crystal  space group  system  theory  remark  result
amorphous indium gallium zinc oxide with an atomic ratio of In:Ga:Zn = 3:1:1  -  In atom (with a share of the trapped electrons; neighbours O at 2.11, 2.16, 2.26 and 2.28 Å; nearest metal In at 2.72 Å; 4.43 Å from the defect) at interstitial H (charge -1; as a hydroxyl; nearest metals Ga at 2.3 Å, In at 2.5 Å, In at 2.5 Å, In at 2.8 Å and Ga at 2.9 Å)  DFT (r2SCAN)  a learned potential made the glass; it may ionize in a larger cell; metals trap two of the electrons, and in HSE06 such forms are almost never as stable as charge +1; includes a lasting rearrangement of the glass  number of s electrons gained within the atom's sphere on introducing the defect 0.17
protolytic elimination of HCl from CuCl + H2O2 to form Cu(OOH) in the gas phase  -  -  collision-limit rate theory on ωB97M-V//ωB97X-D3(BJ)  this method missed its lab check on rates; no saddle was found, and the real rate may be far lower  log10 of an upper limit on the reaction probability per collision at 100 °C in the high-pressure limit -16.0; log10 of an upper limit on the reaction probability per collision at 200 °C in the high-pressure limit -12.5; log10 of an upper limit on the reaction probability per collision at 300 °C in the high-pressure limit -10.2; log10 of an upper limit on the reaction probability per collision at 400 °C in the high-pressure limit -8.6
an isolated pair of neutral B and Na atoms  -  lowest electronic state found, positive if the Na end is positive  scalar-relativistic r²SCAN  -  dipole moment μ at an interatomic distance of 2 Å 5.11 D; dipole moment μ at an interatomic distance of 2.2 Å 5.56 D
vacant Si site near the SiO2/Si(001) interface (structural model 3)  -  located in Si, interface 1 at a distance of 3.4 Å  DFT (r2SCAN)  one site in one model; a nearby site is lower; a lower state of another sort isn't counted; includes a wider rearrangement of the stack; the same calculation in HSE06 missed its lab check  (0/-1) charge transition level above the Si VBM 0.60 eV
the gas-phase dissociative ionization e⁻ + InCl2(OSiMe3) → InCl2⁺ + OSiMe3 + 2 e⁻  -  -  B2GP-PLYP-D3(BJ)//ωB97X-D3(BJ)  not checked against measurements  thermochemical threshold at 0 K 11.92 eV
gas-phase reaction GeH3(iPr) → GeH3 + iPr  -  -  ωB97M-V//PBE0-D3(BJ)  -  BDE_298 295.0 kJ mol⁻¹; Gibbs free energy of reaction at 298 K and 1 bar 242 kJ mol⁻¹; Gibbs free energy of reaction at 500 K and 1 bar 206 kJ mol⁻¹; Gibbs free energy of reaction at 700 K and 1 bar 172 kJ mol⁻¹
adsorbed SiBr3N(CH3)2 on Si-terminated tetragonal WSi2(112)  -  -  rev-vdW-DF2  this method missed its lab check on binding energies  adsorption free energy in the harmonic approximation at 200 °C and 10 Pa 0.47 eV; adsorption free energy in the harmonic approximation at 300 °C and 10 Pa 0.77 eV; adsorption free energy in the harmonic approximation at 400 °C and 10 Pa 1.07 eV
AuCu3-type Ga3Lu  -  -  r²SCAN + Boltzmann transport  this method missed its lab check  electron mean free path at 295 K, ρλ/ρ_ph 7.25 nm; electronic mean free path at 295 K, weighted by contribution to the current 8.01 nm
ZrH2F2 → ZrHF2 + H (gas phase)  -  -  r²SCAN-D4//ωB97X-D3(BJ)  not checked against measurements  BDE at 0 K 3.06 eV
α-quartz SiO2  -  point defect H_{i}, charge +1, C1 symmetry, local vibrational mode: the highest of 2, mainly a stretch of O-H  RPBE at r²SCAN's lattice  may depend on the cell's size and k-points; rough, as the stretch pulls hard on its neighbours  harmonic frequency ω 3173 cm-1
beta-MoSi2  P6222  Cl on Si's site  r²SCAN with HSE06 band edges  a further charge may be stable; this method missed its lab check  maximum stable charge state 0.00 e
amorphous InGaZnO4 of low density (4.75 g/cm³)  -  O atom (neighbours Zn at 1.95 Å (which has 3 O), Zn at 2.09 Å (3 O), In at 2.15 Å (5 O), In at 2.18 Å (5 O); 2.77 Å from the defect) at an O vacancy holding one H (charge -1; as H on metal; the missing O was bonded to 1 In and 3 Zn; nearest metals Zn at 1.7 Å, In at 2.0 Å, Zn at 2.3 Å, Zn at 3.1 Å and Zn at 3.2 Å)  LAK on r²SCAN geometries  such values missed their lab check; a learned potential made the glass; it may ionize in a larger cell; metals trap two of the electrons, and in HSE06 such forms are almost never as stable as charge +1; the sign means little, as η is near 1  ¹⁷O quadrupolar coupling constant C_Q -1.89 MHz; asymmetry η_Q of the quadrupole coupling tensor 0.94
TiBaO3  P4mm  tetragonal perovskite structure, in tension along [100], other stresses relaxed  RPBE  in r2SCAN the structure is unstable, or nearly so, even before it's strained  σ_true (tension, ε = 30%) 15.5 GPa; σ_true (tension, ε = 32.5%) 15.2 GPa
SiO2 on Si0.75Ge0.25(001) coherently strained to Si  -  Si dangling bond (backed by two Si and one Ge, a centre of the Pb family) near the interface, 0.9 Å into the Si0.75Ge0.25 from interface 1, total charge 0, reaction: Si-H + HCl → Si-Cl + H2  hybrid DFT (HSE06)  one path at one site in one model; not checked against measurements  E_a,fwd 0.95 eV; reverse activation energy 1.72 eV; ΔE_rxn -0.78 eV
zinc blende Ge0.5Si0.5  F-43m  point defect Sb_{Ge}  DD-RSH-CAM + a hydrogenic model with r²SCAN's band mass  this method missed its lab check  donor level (+/0) above E_v 0.99 eV; donor level (+/0) below E_c 0.02 eV
O atom adsorbed on IrSi(011), Si-terminated, in the setting with b < a < c  -  -  RPBE//rev-vdW-DF2  the same calculation in rev-vdW-DF2 missed its lab check  reaction energy of formation from gaseous H2O and gaseous H2 0.47 eV
amorphous indium gallium zinc oxide with an atomic ratio of In:Ga:Zn = 1:2:1  -  O atom (neighbours Ga at 1.84 Å (which has 4 O), Zn at 2.06 Å (4 O), In at 2.25 Å (6 O); 2.88 Å from the defect) at interstitial H (charge 0; as H on metal; nearest metals Zn at 1.6 Å, Ga at 2.6 Å, Zn at 3.2 Å, Ga at 3.4 Å and In at 3.4 Å)  LAK on r²SCAN geometries  a learned potential made the glass; the structure isn't a minimum in HSE06; this form is never the stable one in HSE06  N_s↑ − N_s↓ in the atom's PAW sphere 0.004 electrons; n_p↑ − n_p↓ within the atomic PAW sphere 0.082 electrons
OH-terminated β-Ga2O3(010) with 5.8 terminal OH/nm² plus 5.8 bridging OH/nm²  -  reaction O-H* + Zr(NMe2)4 → O-Zr(NMe2)3* + HNMe2 (first ligand exchange), lateral cell area of 1.37 nm²  HSE06-D3(BJ)//r²SCAN+rVV10  r2SCAN+rVV10 missed its lab check on barriers; a barrierless path may exist; other bonds change too  barrier height with respect to the start of the path 0.15 eV; E_TS − E(separated reactants) -1.65 eV; ΔE‡_rev (adsorbed products) 0.92 eV; overall activation energy, largest rise from any state to a later one, with desorption included 0.86 eV
cubic ZrO2 (111) slab model (space group P-43m, 5 cation layers, no substrate)  -  at -3% biaxial strain, bare, held to its symmetry  one-shot HSE06 on r²SCAN+rVV10 orbitals and geometries  not checked against measurements; keeps its phase only while its symmetry is held; the k-mesh can miss a band edge  ionization energy (IE) of the surface toward which the polarization points 7.71 eV; E_vac − E_VBM at the negative polar surface 8.21 eV; electron affinity (positive polarization face) 2.24 eV; electron affinity of the negative polar surface 2.74 eV; computed band gap (counting any surface states) 5.47 eV
reaction ring-C6* → chain-C6* on Al/Ir-terminated IrAl(110)  -  chain-C6: a chain of bare carbon atoms, ring-C6: a ring of bare carbon atoms  r²SCAN+rVV10//rev-vdW-DF2  not checked against measurements  reaction energy with each species adsorbed separately -1.05 eV
conversion of surface-bound Al(CH3)3 and MoCl4 into surface-bound Al(CH3)3Cl and MoCl3 on Mo(110)  -  -  rev-vdW-DF2  this method puts whole depositions too far uphill; a pose with a barely broken bond is lower  reaction energy with each species adsorbed separately 1.43 eV
amorphous Al2O3 with 7.2 OH per nm²  -  C atom (in C2H4O; bonded to 3 H and C) of reacted MeCHO (bonded to the surface, from which H2O came loose), coverage 0.90 per nm²  r²SCAN ΔSCF on r²SCAN+rVV10 geometries  one small patch, and a learned potential made the glass; the surface is metastable, as it has a lower form; other products may be lower  C 1s core-electron binding energy (CEBE) from the adsorbate-free substrate's vacuum level on a scale anchored to one measured line 289.83 eV
Ru  P6_3/mmc  substitutional Pt on the Ru site at the maximum of the generalized stacking fault energy (GSFE) curve for 1/3[-12-10] slip on the (10-10) plane  RPBE on r²SCAN geometries  not checked against measurements; the reference site may not be converged  segregation energy at the site closest to the fault plane (negative = bound) -0.226 eV
VF4  P21/c  -  rev-vdW-DF2  not checked against measurements; has imaginary modes; open d shells are described poorly without a U  Δ_fH at T = 298 K, harmonic, referenced to V(s) + F2(g) at p(F2) = 1 bar -2.867 eV atom⁻¹
gas-phase reaction SiCl4(PMe3) → SiCl4 + PMe3  -  -  PBE0-D3(BJ)  not checked against measurements  BDE_298 31.8 kJ mol⁻¹; ΔrS(298 K, 1 bar) 161 J/(mol K)
reaction [ScCl(H2O)7]²⁺ ⇌ [ScCl(OH)(H2O)4]⁺ + 2 H2O + H⁺ in aqueous solution  -  -  ωB97M-V/SMD//B3LYP-D4 with 12 explicit outer waters plus a DLPNO-CCSD(T) correction found without them  the same calculation in ωB97M-V/SMD missed its lab check; the method's mean absolute error on like measurements is 1.9 log units  acid dissociation constant (pKa) at 25 °C 1.5
WCl(NH2) → W(NH2) + Cl (gas phase)  -  -  B2GP-PLYP-D3(BJ)//ωB97X-D3(BJ)  not checked against measurements; a ground state's spin is unsure  BDE at 0 K 4.62 eV
boron substituting for silicon at the Σ5 (310)[001] symmetric tilt grain boundary in fluorite NiSi2  -  solute coverage of one atom per 0.92 nm²  DFT-PBEsol  not checked against measurements; the fracture surfaces are metastable; the cut leaves faces that lie above the crystal's plain ones  Rice-Wang embrittlement energy per solute atom, signed negative for embrittlers and positive for cohesion enhancers, solute at its lowest-energy site on either fracture surface 0.00 eV
C  Fd-3m  Ge on C's site next to a vacancy of C, in its lowest form at each charge  DFT (r2SCAN)  -  relaxation volume in charge state 0 5.3 Å^3; strain derivative of the formation energy in charge state 0 under tensile biaxial strain in the (001) plane -266 meV/%; minimum ∂E_form/∂ε over orientations, uniaxial tension along [110] with lateral relaxation, charge state 0 -277 meV/%; dE_f/dε for uniaxial stress ∥ [110] (ε > 0 in tension, q = 0, max. over orientations) 14 meV/%
amorphous In-Ga-Zn oxide (In:Ga:Zn = 5:1:3)  -  In atom (neighbours O at 2.11, 2.12, 2.12, 2.14 and 2.15 Å; nearest metal Ga at 3.04 Å; 4.42 Å from the defect) at an O vacancy (charge +1; the missing O was bonded to 3 In and 1 Zn; nearest metals Zn at 1.9 Å, In at 2.1 Å, In at 2.2 Å, In at 2.8 Å and Zn at 3.0 Å)  DFT (r2SCAN)  not checked against measurements; a learned potential made the glass; it may ionize in a larger cell; this method's Ga and In couplings were 30 to 70% too small in two measured radicals; the isotropic part lacks core polarization; this form is never the stable one in HSE06  ¹¹⁵In isotropic hyperfine coupling constant 202 MHz; A_min(¹¹⁵In) (hyperfine principal value of smallest magnitude) 198 MHz; ¹¹⁵In HFCC (intermediate-magnitude principal component) 198 MHz; ¹¹⁵In HFCC (largest-magnitude principal component) 210 MHz
Te–La pair (neutral atoms, isolated)  -  lowest-lying state found, unrestricted orbitals  scalar-relativistic MP2  less sure, as one determinant describes the pair poorly; unlike r2SCAN's  N↑ − N↓ at 1.8 Å separation 1
the gas-phase reaction Al(CH3)2Br → Al(CH3)Br + CH3  -  -  RPBE//PBE0-D3(BJ)  not checked against measurements  ΔH_298K of reaction 302.8 kJ mol⁻¹